compound	symmetry	case	functional	remark	result
Ta2Nb2MoP5	P-6m2	P-6m2 order with 20% unlike pairs	PET-OMAD-S (machine-learned potential)	-	polycrystalline shear modulus in the Voigt-Reuss-Hill approximation 107.4 GPa; Hill-averaged Young's modulus 271.2 GPa; elastic constant C11 259.6 GPa; elastic constant C12 115.2 GPa; elastic constant C13 158.6 GPa; elastic constant C33 388.1 GPa
Li6H2ClF3	#8	-	PBEsol	-	polycrystalline shear modulus in the Voigt-Reuss-Hill approximation 22.83 GPa; Hill-averaged Young's modulus 57.95 GPa; polycrystalline Poisson's ratio ν (Hill average) 0.269; speed of sound (longitudinal, polycrystalline) 6.115 km/s; shear sound speed (polycrystalline) 3.438 km/s
Sc3TaSn2	#164	-	PET-OMAD-S (machine-learned potential)	-	polycrystalline shear modulus in the Voigt-Reuss-Hill approximation 43.22 GPa; Hill-averaged Young's modulus 111.9 GPa; elastic constant C11 159.9 GPa; elastic constant C12 84.76 GPa; elastic constant C13 36.80 GPa; elastic constant C33 180.2 GPa
La2CoIr3B4C2	#134	-	MACE-MPA-0 (machine-learned potential)	-	polycrystalline shear modulus in the Voigt-Reuss-Hill approximation 67.98 GPa; Hill-averaged Young's modulus 180.8 GPa; highest phonon frequency at q = 0 for the cell used in the calculation 1157 1/cm; energy relative to the C222 ordering 4.600 meV/atom; polycrystalline Poisson's ratio ν (Hill average) 0.330; speed of sound (longitudinal, polycrystalline) 5.028 km/s
Zn4SSe2Te	Pmm2	-	WC	-	polycrystalline shear modulus in the Voigt-Reuss-Hill approximation 24.81 GPa; Hill-averaged Young's modulus 65.71 GPa; polycrystalline Poisson's ratio ν (Hill average) 0.324; speed of sound (longitudinal, polycrystalline) 4.308 km/s; shear sound speed (polycrystalline) 2.197 km/s
Re3TiS4Te4	#160	-	MACE-MPA-0 (machine-learned potential)	-	polycrystalline shear modulus in the Voigt-Reuss-Hill approximation 27.51 GPa; Hill-averaged Young's modulus 72.55 GPa; elastic constant C11 116.5 GPa; elastic constant C12 52.41 GPa; elastic constant C13 42.88 GPa; elastic constant C33 95.60 GPa
Ba2GeTe3	#164	-	PET-OMat-S (machine-learned potential)	-	polycrystalline shear modulus in the Voigt-Reuss-Hill approximation 18.13 GPa; Hill-averaged Young's modulus 45.87 GPa; elastic constant C11 53.87 GPa; elastic constant C12 15.65 GPa; elastic constant C13 25.78 GPa; elastic constant C33 51.85 GPa
Ti2MnFe	Pm-3m	-	PET-OMat-S (machine-learned potential)	-	polycrystalline shear modulus in the Voigt-Reuss-Hill approximation 73.36 GPa; Hill-averaged Young's modulus 193.1 GPa; highest phonon frequency at q = 0 for the cell used in the calculation 332.6 1/cm; energy relative to the Fm-3m ordering -2.313 meV/atom; polycrystalline Poisson's ratio ν (Hill average) 0.316; speed of sound (longitudinal, polycrystalline) 6.448 km/s
TiPdAu6	#12	-	SevenNet-0 (machine-learned potential)	-	polycrystalline shear modulus in the Voigt-Reuss-Hill approximation 18.86 GPa; Hill-averaged Young's modulus 54.22 GPa; polycrystalline Poisson's ratio ν (Hill average) 0.437; speed of sound (longitudinal, polycrystalline) 3.257 km/s; shear sound speed (polycrystalline) 1.086 km/s; elastic Debye temperature θD 142.1 K
Sc2MoO6	#121	-	PET-OMat-S (machine-learned potential)	-	polycrystalline shear modulus in the Voigt-Reuss-Hill approximation 53.72 GPa; Hill-averaged Young's modulus 143.1 GPa; elastic constant C11 185.3 GPa; elastic constant C12 136.3 GPa; elastic constant C13 99.45 GPa; elastic constant C33 240.3 GPa
TaCo4Ge6	I-42m	-	PET-OMat-S (machine-learned potential)	-	polycrystalline shear modulus in the Voigt-Reuss-Hill approximation 65.11 GPa; Hill-averaged Young's modulus 169.3 GPa; elastic constant C11 242.5 GPa; elastic constant C12 87.07 GPa; elastic constant C13 85.16 GPa; elastic constant C33 272.3 GPa
InSbSeTe2	#160	-	PET-OMAD-S+D3(BJ) (machine-learned potential)	-	polycrystalline shear modulus in the Voigt-Reuss-Hill approximation 18.63 GPa; Hill-averaged Young's modulus 49.35 GPa; elastic constant C11 77.28 GPa; elastic constant C12 33.69 GPa; elastic constant C13 37.33 GPa; elastic constant C33 55.62 GPa
AgH2OCl	Pmma	-	r2SCAN	-	polycrystalline shear modulus in the Voigt-Reuss-Hill approximation 5.18 GPa; Hill-averaged Young's modulus 14.77 GPa; polycrystalline Poisson's ratio ν (Hill average) 0.424; speed of sound (longitudinal, polycrystalline) 3.196 km/s; shear sound speed (polycrystalline) 1.157 km/s
RuSbP	#31	-	PBEsol	-	polycrystalline shear modulus in the Voigt-Reuss-Hill approximation 105.6 GPa; Hill-averaged Young's modulus 260.2 GPa; polycrystalline Poisson's ratio ν (Hill average) 0.232; speed of sound (longitudinal, polycrystalline) 6.145 km/s; shear sound speed (polycrystalline) 3.631 km/s; elastic Debye temperature θD 460.9 K
Co2Pd2Pt3	#44	-	EAM (force field)	-	polycrystalline shear modulus in the Voigt-Reuss-Hill approximation 72.29 GPa; Hill-averaged Young's modulus 198.5 GPa; polycrystalline Poisson's ratio ν (Hill average) 0.373; speed of sound (longitudinal, polycrystalline) 4.753 km/s; shear sound speed (polycrystalline) 2.139 km/s; elastic Debye temperature θD 299.8 K
Hf2ZrGe2	#127	-	PET-OMat-S (machine-learned potential)	-	polycrystalline shear modulus in the Voigt-Reuss-Hill approximation 79.04 GPa; Hill-averaged Young's modulus 196.0 GPa; elastic constant C11 247.5 GPa; elastic constant C12 56.19 GPa; elastic constant C13 82.71 GPa; elastic constant C33 193.8 GPa
RuNiCu3Al5	#99	-	PBEsol	doubtful	polycrystalline shear modulus in the Voigt-Reuss-Hill approximation 79.37 GPa; Hill-averaged Young's modulus 203.3 GPa; elastic constant C11 220.3 GPa; elastic constant C33 220.9 GPa; polycrystalline Poisson's ratio ν (Hill average) 0.280; speed of sound (longitudinal, polycrystalline) 6.411 km/s
In2Al4N3P3	#8	-	MACE-MPA-0 (machine-learned potential)	-	polycrystalline shear modulus in the Voigt-Reuss-Hill approximation 35.19 GPa; Hill-averaged Young's modulus 94.67 GPa; polycrystalline Poisson's ratio ν (Hill average) 0.345; speed of sound (longitudinal, polycrystalline) 6.146 km/s; shear sound speed (polycrystalline) 2.988 km/s; elastic Debye temperature θD 391.9 K
Ba2WGaO6	#225	-	PET-MAD-S 1.6 (machine-learned potential)	-	polycrystalline shear modulus in the Voigt-Reuss-Hill approximation 94.51 GPa; Hill-averaged Young's modulus 236.3 GPa; elastic constant C11 255.7 GPa; elastic constant C12 108.5 GPa; elastic constant C44 111.7 GPa; polycrystalline Poisson's ratio ν (Hill average) 0.250
Cd3PbTe4	Pm-3m	-	MACE-MPA-0 (machine-learned potential)	-	polycrystalline shear modulus in the Voigt-Reuss-Hill approximation 18.33 GPa; Hill-averaged Young's modulus 47.79 GPa; elastic constant C11 74.22 GPa; elastic constant C12 23.66 GPa; elastic constant C44 14.76 GPa; polycrystalline Poisson's ratio ν (Hill average) 0.303
Sc3Sb2Te	#194	-	MACE-MPA-0 (machine-learned potential)	-	polycrystalline shear modulus in the Voigt-Reuss-Hill approximation 39.96 GPa; Hill-averaged Young's modulus 98.87 GPa; elastic constant C11 104.0 GPa; elastic constant C12 33.98 GPa; elastic constant C13 46.43 GPa; elastic constant C33 103.2 GPa
ordered Rb0.5K2.5As	#156	-	r2SCAN	-	polycrystalline shear modulus in the Voigt-Reuss-Hill approximation 7.23 GPa; Hill-averaged Young's modulus 18.59 GPa; elastic constant C11 26.73 GPa; elastic constant C12 12.28 GPa; elastic constant C13 5.12 GPa
ordered InTe0.5Se0.5	#186	-	rev-vdW-DF2	-	polycrystalline shear modulus in the Voigt-Reuss-Hill approximation 12.16 GPa; Hill-averaged Young's modulus 31.02 GPa; elastic constant C11 52.48 GPa; elastic constant C12 16.52 GPa; elastic constant C13 10.91 GPa; elastic constant C33 32.42 GPa
Ta2NbW5	#65	-	PET-MAD-S 1.6 (machine-learned potential)	-	polycrystalline shear modulus in the Voigt-Reuss-Hill approximation 83.03 GPa; Hill-averaged Young's modulus 217.7 GPa; polycrystalline Poisson's ratio ν (Hill average) 0.311; speed of sound (longitudinal, polycrystalline) 4.202 km/s; shear sound speed (polycrystalline) 2.202 km/s; elastic Debye temperature θD 287.1 K
Hf3Pt4	#139	-	PET-OMAD-S (machine-learned potential)	-	polycrystalline shear modulus in the Voigt-Reuss-Hill approximation 64.82 GPa; Hill-averaged Young's modulus 171.5 GPa; elastic constant C11 204.7 GPa; elastic constant C12 145.7 GPa; elastic constant C13 123.5 GPa; elastic constant C33 260.7 GPa
LaAlO3	Imma	on the lattice of LaVO3	PET-OMat-S (machine-learned potential)	-	polycrystalline shear modulus in the Voigt-Reuss-Hill approximation 74.24 GPa; Hill-averaged Young's modulus 178.8 GPa; polycrystalline Poisson's ratio ν (Hill average) 0.204; speed of sound (longitudinal, polycrystalline) 5.948 km/s; shear sound speed (polycrystalline) 3.625 km/s; elastic Debye temperature θD 512.7 K
Ni7Pd2	P-31m	-	MACE-MPA-0 (machine-learned potential)	-	polycrystalline shear modulus in the Voigt-Reuss-Hill approximation 80.45 GPa; Hill-averaged Young's modulus 212.0 GPa; elastic constant C11 321.9 GPa; elastic constant C12 146.0 GPa; elastic constant C13 115.6 GPa; elastic constant C33 344.9 GPa
MgHgPb2P4	#82	on the lattice of MgHgSn2P4	r2SCAN	-	polycrystalline shear modulus in the Voigt-Reuss-Hill approximation 25.21 GPa; Hill-averaged Young's modulus 67.77 GPa; elastic constant C11 93.21 GPa; elastic constant C12 63.19 GPa; elastic constant C13 62.47 GPa
MgCd2Sn2S5	#166	-	PBEsol	-	polycrystalline shear modulus in the Voigt-Reuss-Hill approximation 31.84 GPa; Hill-averaged Young's modulus 83.37 GPa; elastic constant C11 112.8 GPa; elastic constant C12 49.93 GPa; elastic constant C13 55.08 GPa
Zr4Ti4Ag3Au	#107	-	SevenNet-l3i5 (machine-learned potential)	-	polycrystalline shear modulus in the Voigt-Reuss-Hill approximation 31.55 GPa; Hill-averaged Young's modulus 86.63 GPa; elastic constant C11 161.8 GPa; elastic constant C12 74.25 GPa; elastic constant C13 96.76 GPa; elastic constant C33 167.8 GPa
Hg5ZnSTe5	P3m1	-	PET-OMat-S+D3(BJ) (machine-learned potential)	-	polycrystalline shear modulus in the Voigt-Reuss-Hill approximation 12.81 GPa; Hill-averaged Young's modulus 34.86 GPa; elastic constant C11 58.45 GPa; elastic constant C12 35.35 GPa; elastic constant C13 28.54 GPa; elastic constant C33 75.72 GPa
ilmenite-type MgSnO3	R-3	-	PET-MAD-S 1.6 (machine-learned potential)	-	polycrystalline shear modulus in the Voigt-Reuss-Hill approximation 86.79 GPa; Hill-averaged Young's modulus 220.2 GPa; elastic constant C11 307.1 GPa; elastic constant C12 128.2 GPa; elastic constant C13 80.86 GPa; elastic constant C33 252.1 GPa